Relaxed structures from a DFT study of these cases, among others:
- a bilayer of ZrSSe (S-Zr-Se from the bottom) on PtSe2 in AbC AcB stacking; sites lettered from the bottom, anions in capitals, strained to a common lattice
- a bilayer of ZrSSe (S-Zr-Se from the bottom) on PtSe2 in AbC BaC stacking; sites lettered from the bottom, anions in capitals, strained to a common lattice
- a bilayer of ZrSSe (S-Zr-Se from the bottom) on PtSe2 midway between AbC AcB and AbC BaC stacking; sites lettered from the bottom, anions in capitals, strained to a common lattice
- a bilayer of ZrSSe (S-Zr-Se from the bottom) on PtSe2 in AbC CbA stacking; sites lettered from the bottom, anions in capitals, strained to a common lattice
- a bilayer of ZrSSe (S-Zr-Se from the bottom) on PtSe2 sliding from AbC AcB to AbC BaC stacking; sites lettered from the bottom, anions in capitals, strained to a common lattice
- a bilayer of ZrSSe (S-Zr-Se from the bottom) on PtSe2 with its upper layer shifted 1/6 of the cell's long diagonal from AbC CbA stacking; sites lettered from the bottom, anions in capitals, strained to a common lattice
- a bilayer of ZrSSe (S-Zr-Se from the bottom) on PtSe2 with its upper layer shifted 5/12 of the cell's long diagonal from AbC CbA stacking; sites lettered from the bottom, anions in capitals, strained to a common lattice
- a bilayer of ZrSSe (S-Zr-Se from the bottom) on PtSe2 with its upper layer shifted 7/12 of the cell's long diagonal from AbC CbA stacking; sites lettered from the bottom, anions in capitals, strained to a common lattice

They can include metastable forms, forms that only their symmetry keeps from distorting, and reference structures, such as a clean host or a free molecule. Many lattices were held, and may come from another functional.

A free-standing sheet (1 S, 1 Se and 1 Zr atoms), relaxed in r2SCAN+rVV10:
3
Lattice="3.2556 -1.8665 0 3.2556 1.8665 0 0 0 18" pbc="T T F"
S 0.003 0 7.502
Zr 2.17 0 8.883
Se 4.338 0 10.498

A free-standing sheet (1 Pt and 2 Se atoms), relaxed in r2SCAN+rVV10:
3
Lattice="3.2119 -1.8544 0 3.2119 1.8544 0 0 0 17" pbc="T T F"
Se 0 0 7.185
Pt 2.141 0 8.5
Se 4.283 0 9.815

A free-standing sheet (1 S, 1 Se and 1 Zr atoms), relaxed in r2SCAN+rVV10:
3
Lattice="3.2119 -1.8544 0 3.2119 1.8544 0 0 0 18" pbc="T T F"
S 0 0 7.485
Zr 2.141 0 8.884
Se 4.283 0 10.515

A free-standing sheet (1 Pt, 1 S, 3 Se and 1 Zr atoms), relaxed in r2SCAN+rVV10:
6
Lattice="3.2119 -1.8544 0 3.2119 1.8544 0 0 0 23" pbc="T T F"
Se 0 0 6.844
Pt 2.141 0 8.159
Se 4.283 0 9.474
S 4.283 0 13.126
Zr 2.141 0 14.526
Se 0 0 16.156

A free-standing sheet (1 Pt, 1 S, 3 Se and 1 Zr atoms), relaxed in r2SCAN+rVV10 with the layers' lateral shift held:
6
Lattice="3.2119 -1.8544 0 3.2119 1.8544 0 0 0 23" pbc="T T F"
Se 0.001 0 6.963
Pt 2.143 0 8.279
Se 4.28 0 9.593
S 5.356 0 13.006
Zr 3.21 0 14.407
Se 1.07 0 16.037

A free-standing sheet (1 Pt, 1 S, 3 Se and 1 Zr atoms), relaxed in r2SCAN+rVV10:
6
Lattice="3.2119 -1.8544 0 3.2119 1.8544 0 0 0 23" pbc="T T F"
Se 0 0 7.112
Pt 2.141 0 8.429
Se 4.283 0 9.74
S 0 0 12.857
Zr 4.283 0 14.259
Se 2.141 0 15.888

A free-standing sheet (1 Pt, 1 S, 3 Se and 1 Zr atoms), relaxed in r2SCAN+rVV10 with the layers' lateral shift held:
6
Lattice="3.2119 -1.8544 0 3.2119 1.8544 0 0 0 23" pbc="T T F"
Se 0 0 7.084
Pt 2.14 0 8.401
Se 4.284 0 9.713
S 0.534 0 12.884
Zr 4.819 0 14.286
Se 2.676 0 15.916

A free-standing sheet (1 Pt, 1 S, 3 Se and 1 Zr atoms), relaxed in r2SCAN+rVV10 with the layers' lateral shift held:
6
Lattice="3.2119 -1.8544 0 3.2119 1.8544 0 0 0 23" pbc="T T F"
Se 0.001 0 7.073
Pt 2.141 0 8.39
Se 4.283 0 9.703
S 1.071 0 12.895
Zr 5.354 0 14.297
Se 3.211 0 15.927

A free-standing sheet (1 Pt, 1 S, 3 Se and 1 Zr atoms), relaxed in r2SCAN+rVV10 with the layers' lateral shift held:
6
Lattice="3.2119 -1.8544 0 3.2119 1.8544 0 0 0 23" pbc="T T F"
Se 0.001 0 7.107
Pt 2.141 0 8.423
Se 4.282 0 9.736
S 1.608 0 12.861
Zr 5.888 0 14.264
Se 3.746 0 15.894

A free-standing sheet (1 Pt, 1 S, 3 Se and 1 Zr atoms), relaxed in r2SCAN+rVV10:
6
Lattice="3.2119 -1.8544 0 3.2119 1.8544 0 0 0 23" pbc="T T F"
Se 0 0 7.133
Pt 2.141 0 8.449
Se 4.283 0 9.762
S 2.141 0 12.835
Zr 0 0 14.239
Se 4.283 0 15.868

A free-standing sheet (1 Pt, 1 S, 3 Se and 1 Zr atoms), relaxed in r2SCAN+rVV10 with the layers' lateral shift held:
6
Lattice="3.2119 -1.8544 0 3.2119 1.8544 0 0 0 23" pbc="T T F"
Se 6.422 0 6.972
Pt 2.14 0 8.287
Se 4.285 0 9.601
S 3.209 0 12.998
Zr 1.072 0 14.399
Se 5.355 0 16.029

A free-standing sheet (1 S, 1 Se and 1 Zr atoms), relaxed in rev-vdW-DF2:
3
Lattice="3.2379 -1.8564 0 3.2379 1.8564 0 0 0 18" pbc="T T F"
S 0.004 0 7.484
Zr 2.158 0 8.876
Se 4.314 0 10.516

A free-standing sheet (1 Pt, 1 S, 3 Se and 1 Zr atoms), relaxed in rev-vdW-DF2:
6
Lattice="3.2154 -1.8564 0 3.2154 1.8564 0 0 0 23" pbc="T T F"
Se 0 0 6.88
Pt 2.144 0 8.211
Se 4.287 0 9.542
S 4.287 0 13.074
Zr 2.144 0 14.475
Se 0 0 16.12

A free-standing sheet (1 Pt, 1 S, 3 Se and 1 Zr atoms), relaxed in rev-vdW-DF2 with the layers' lateral shift held:
6
Lattice="3.2154 -1.8564 0 3.2154 1.8564 0 0 0 23" pbc="T T F"
Se 0 0 6.988
Pt 2.145 0 8.319
Se 4.285 0 9.649
S 5.361 0 12.965
Zr 3.214 0 14.368
Se 1.071 0 16.013

A free-standing sheet (1 Pt, 1 S, 3 Se and 1 Zr atoms), relaxed in rev-vdW-DF2:
6
Lattice="3.2154 -1.8564 0 3.2154 1.8564 0 0 0 23" pbc="T T F"
Se 0 0 7.134
Pt 2.144 0 8.468
Se 4.287 0 9.794
S 0 0 12.818
Zr 4.287 0 14.223
Se 2.144 0 15.866

A free-standing sheet (1 Pt, 1 S, 3 Se and 1 Zr atoms), relaxed in rev-vdW-DF2 with the layers' lateral shift held:
6
Lattice="3.2154 -1.8564 0 3.2154 1.8564 0 0 0 23" pbc="T T F"
Se 0 0 7.109
Pt 2.142 0 8.443
Se 4.288 0 9.77
S 0.535 0 12.842
Zr 4.825 0 14.247
Se 2.679 0 15.891

A free-standing sheet (1 Pt, 1 S, 3 Se and 1 Zr atoms), relaxed in rev-vdW-DF2 with the layers' lateral shift held:
6
Lattice="3.2154 -1.8564 0 3.2154 1.8564 0 0 0 23" pbc="T T F"
Se 0.001 0 7.096
Pt 2.143 0 8.429
Se 4.287 0 9.758
S 1.072 0 12.855
Zr 5.36 0 14.26
Se 3.214 0 15.904

A free-standing sheet (1 Pt, 1 S, 3 Se and 1 Zr atoms), relaxed in rev-vdW-DF2 with the layers' lateral shift held:
6
Lattice="3.2154 -1.8564 0 3.2154 1.8564 0 0 0 23" pbc="T T F"
Se 0.001 0 7.123
Pt 2.144 0 8.455
Se 4.286 0 9.785
S 1.609 0 12.828
Zr 5.895 0 14.234
Se 3.75 0 15.878

A free-standing sheet (1 Pt, 1 S, 3 Se and 1 Zr atoms), relaxed in rev-vdW-DF2:
6
Lattice="3.2154 -1.8564 0 3.2154 1.8564 0 0 0 23" pbc="T T F"
Se 0 0 7.149
Pt 2.144 0 8.481
Se 4.287 0 9.811
S 2.144 0 12.801
Zr 0 0 14.208
Se 4.287 0 15.852

A free-standing sheet (1 Pt, 1 S, 3 Se and 1 Zr atoms), relaxed in rev-vdW-DF2 with the layers' lateral shift held:
6
Lattice="3.2154 -1.8564 0 3.2154 1.8564 0 0 0 23" pbc="T T F"
Se 6.43 0 6.996
Pt 2.142 0 8.327
Se 4.289 0 9.658
S 3.213 0 12.957
Zr 1.073 0 14.36
Se 5.361 0 16.005

A free-standing sheet (1 S, 1 Se and 1 Zr atoms), relaxed in optB86b-vdW:
3
Lattice="3.2337 -1.854 0 3.2337 1.854 0 0 0 18" pbc="T T F"
S 0.004 0 7.482
Zr 2.155 0 8.877
Se 4.308 0 10.518

A free-standing sheet (1 S, 1 Se and 1 Zr atoms), relaxed in optB86b-vdW:
3
Lattice="3.212 -1.8544 0 3.212 1.8544 0 0 0 18" pbc="T T F"
S 0 0 7.476
Zr 2.141 0 8.877
Se 4.283 0 10.524

A free-standing sheet (1 Pt, 1 S, 3 Se and 1 Zr atoms), relaxed in optB86b-vdW:
6
Lattice="3.212 -1.8544 0 3.212 1.8544 0 0 0 23" pbc="T T F"
Se 0 0 6.877
Pt 2.141 0 8.209
Se 4.283 0 9.542
S 4.283 0 13.073
Zr 2.141 0 14.476
Se 0 0 16.123

A free-standing sheet (1 Pt, 1 S, 3 Se and 1 Zr atoms), relaxed in optB86b-vdW with the layers' lateral shift held:
6
Lattice="3.212 -1.8544 0 3.212 1.8544 0 0 0 23" pbc="T T F"
Se 0 0 6.984
Pt 2.143 0 8.317
Se 4.281 0 9.648
S 5.356 0 12.966
Zr 3.211 0 14.371
Se 1.069 0 16.017

A free-standing sheet (1 Pt, 1 S, 3 Se and 1 Zr atoms), relaxed in optB86b-vdW:
6
Lattice="3.212 -1.8544 0 3.212 1.8544 0 0 0 23" pbc="T T F"
Se 0 0 7.128
Pt 2.141 0 8.463
Se 4.283 0 9.791
S 0 0 12.821
Zr 4.283 0 14.227
Se 2.141 0 15.872

A free-standing sheet (1 Pt, 1 S, 3 Se and 1 Zr atoms), relaxed in optB86b-vdW with the layers' lateral shift held:
6
Lattice="3.212 -1.8544 0 3.212 1.8544 0 0 0 23" pbc="T T F"
Se 0 0 7.104
Pt 2.14 0 8.438
Se 4.284 0 9.767
S 0.534 0 12.845
Zr 4.82 0 14.251
Se 2.676 0 15.896

A free-standing sheet (1 Pt, 1 S, 3 Se and 1 Zr atoms), relaxed in optB86b-vdW with the layers' lateral shift held:
6
Lattice="3.212 -1.8544 0 3.212 1.8544 0 0 0 23" pbc="T T F"
Se 0.001 0 7.091
Pt 2.141 0 8.425
Se 4.283 0 9.755
S 1.071 0 12.857
Zr 5.354 0 14.264
Se 3.211 0 15.909

A free-standing sheet (1 Pt, 1 S, 3 Se and 1 Zr atoms), relaxed in optB86b-vdW with the layers' lateral shift held:
6
Lattice="3.212 -1.8544 0 3.212 1.8544 0 0 0 23" pbc="T T F"
Se 0.001 0 7.118
Pt 2.141 0 8.452
Se 4.282 0 9.782
S 1.607 0 12.829
Zr 5.889 0 14.237
Se 3.746 0 15.883

A free-standing sheet (1 Pt, 1 S, 3 Se and 1 Zr atoms), relaxed in optB86b-vdW:
6
Lattice="3.212 -1.8544 0 3.212 1.8544 0 0 0 23" pbc="T T F"
Se 0 0 7.144
Pt 2.141 0 8.478
Se 4.283 0 9.808
S 2.141 0 12.803
Zr 0 0 14.212
Se 4.283 0 15.857

A free-standing sheet (1 Pt, 1 S, 3 Se and 1 Zr atoms), relaxed in optB86b-vdW with the layers' lateral shift held:
6
Lattice="3.212 -1.8544 0 3.212 1.8544 0 0 0 23" pbc="T T F"
Se 6.423 0 6.992
Pt 2.14 0 8.324
Se 4.285 0 9.656
S 3.209 0 12.958
Zr 1.071 0 14.363
Se 5.355 0 16.009

A free-standing sheet (1 S, 1 Se and 1 Zr atoms), relaxed in LDA:
3
Lattice="3.1768 -1.8341 0 3.1768 1.8341 0 0 0 18" pbc="T T F"
S 0 0 7.497
Zr 2.118 0 8.878
Se 4.236 0 10.503

A free-standing sheet (1 Pt, 1 S, 3 Se and 1 Zr atoms), relaxed in LDA:
6
Lattice="3.1768 -1.8341 0 3.1768 1.8341 0 0 0 23" pbc="T T F"
Se 0 0 6.989
Pt 2.118 0 8.291
Se 4.236 0 9.593
S 4.236 0 13.002
Zr 2.118 0 14.387
Se 0 0 16.012

A free-standing sheet (1 Pt, 1 S, 3 Se and 1 Zr atoms), relaxed in LDA with the layers' lateral shift held:
6
Lattice="3.1768 -1.8341 0 3.1768 1.8341 0 0 0 23" pbc="T T F"
Se 6.353 0 7.092
Pt 2.119 0 8.395
Se 4.235 0 9.697
S 5.295 0 12.897
Zr 3.176 0 14.285
Se 1.059 0 15.908

A free-standing sheet (1 Pt, 1 S, 3 Se and 1 Zr atoms), relaxed in LDA:
6
Lattice="3.1768 -1.8341 0 3.1768 1.8341 0 0 0 23" pbc="T T F"
Se 0 0 7.247
Pt 2.118 0 8.552
Se 4.236 0 9.851
S 0 0 12.74
Zr 4.236 0 14.131
Se 2.118 0 15.753

A free-standing sheet (1 Pt, 1 S, 3 Se and 1 Zr atoms), relaxed in LDA with the layers' lateral shift held:
6
Lattice="3.1768 -1.8341 0 3.1768 1.8341 0 0 0 23" pbc="T T F"
Se 0.001 0 7.219
Pt 2.117 0 8.523
Se 4.236 0 9.823
S 0.528 0 12.768
Zr 4.767 0 14.16
Se 2.646 0 15.781

A free-standing sheet (1 Pt, 1 S, 3 Se and 1 Zr atoms), relaxed in LDA with the layers' lateral shift held:
6
Lattice="3.1768 -1.8341 0 3.1768 1.8341 0 0 0 23" pbc="T T F"
Se 0.001 0 7.206
Pt 2.117 0 8.509
Se 4.236 0 9.811
S 1.059 0 12.781
Zr 5.296 0 14.173
Se 3.176 0 15.795

A free-standing sheet (1 Pt, 1 S, 3 Se and 1 Zr atoms), relaxed in LDA with the layers' lateral shift held:
6
Lattice="3.1768 -1.8341 0 3.1768 1.8341 0 0 0 23" pbc="T T F"
Se 0.001 0 7.234
Pt 2.118 0 8.537
Se 4.235 0 9.839
S 1.589 0 12.751
Zr 5.825 0 14.145
Se 3.705 0 15.767

A free-standing sheet (1 Pt, 1 S, 3 Se and 1 Zr atoms), relaxed in LDA:
6
Lattice="3.1768 -1.8341 0 3.1768 1.8341 0 0 0 23" pbc="T T F"
Se 0 0 7.26
Pt 2.118 0 8.563
Se 4.236 0 9.865
S 2.118 0 12.725
Zr 0 0 14.119
Se 4.236 0 15.741

A free-standing sheet (1 Pt, 1 S, 3 Se and 1 Zr atoms), relaxed in LDA with the layers' lateral shift held:
6
Lattice="3.1768 -1.8341 0 3.1768 1.8341 0 0 0 23" pbc="T T F"
Se 0 0 7.104
Pt 2.117 0 8.407
Se 4.237 0 9.709
S 3.176 0 12.884
Zr 1.059 0 14.273
Se 5.296 0 15.897

A free-standing sheet (1 Pt, 1 S, 3 Se and 1 Zr atoms), relaxed in r2SCAN+rVV10 with the layers' lateral shift held:
6
Lattice="3.2119 -1.8544 0 3.2119 1.8544 0 0 0 23" pbc="T T F"
Se 3.212 1.853 7.035
Pt 2.141 -0.002 8.35
Se 4.283 0.003 9.664
S 1.071 0.46 12.934
Zr 5.354 0.465 14.335
Se 3.211 0.466 15.965
